formula; system; method; remark; result
gaseous AlMe2F; name: fluorodimethylaluminium; binary-encounter-Bethe (BEB) theory on Hartree-Fock orbitals with an ωB97M-V threshold; this method missed its lab check; peak electron-impact TICS 9.39 Å²
gaseous MgH(vinyl); name: hydrido(vinyl)magnesium; binary-encounter-Bethe (BEB) theory on G0W0 levels//ωB97X-D3(BJ); this method missed its lab check; peak electron-impact TICS 9.11 Å²
gaseous VO(OH); name: hydroxooxovanadium; binary-encounter-Bethe (BEB) theory on G0W0 levels//ωB97X-D3(BJ); not checked against measurements; "peak electron-impact TICS 8.07 Å²; peak position of the electron-impact ionization cross section 90 eV"
gaseous MgMe(NH2); name: amido(methyl)magnesium; binary-encounter-Bethe (BEB) theory on Hartree-Fock orbitals with an ωB97M-V threshold; this method missed its lab check; peak electron-impact TICS 8.94 Å²
gaseous BiMe3; name: trimethylbismuth; binary-encounter-Bethe (BEB) theory on G0W0 levels//ωB97X-D3(BJ); this method missed its lab check; peak electron-impact TICS 15.4 Å²
gaseous AsH(vinyl); name: hydrido(vinyl)arsenic; binary-encounter-Bethe (BEB) theory on Hartree-Fock orbitals with an ωB97M-V threshold; this method missed its lab check; peak electron-impact TICS 9.21 Å²
gaseous RhMeCl; name: chloro(methyl)rhodium; binary-encounter-Bethe (BEB) theory on G0W0 levels//ωB97X-D3(BJ); not checked against measurements; "peak electron-impact TICS 13.9 Å²; peak position of the electron-impact ionization cross section 72 eV"
gaseous GeMe(OH)2; name: dihydroxo(methyl)germanium; binary-encounter-Bethe (BEB) theory on G0W0 levels//ωB97X-D3(BJ); this method missed its lab check; peak electron-impact TICS 10.6 Å²